First-principles data

Within CCSD(T)//ωB97X-D3(BJ), WOCl3I + HI → WOCl2I2 + HCl (gas-phase protonolysis) (remark: the same calculation in ωB97M-V missed its lab check on activation energies; its basis overbinds saddles with such heavy atoms, so the barrier is probably too low) is found to have an activation enthalpy at 298 K relative to the separated reactants on the singlet surface of 39.1 kJ mol⁻¹.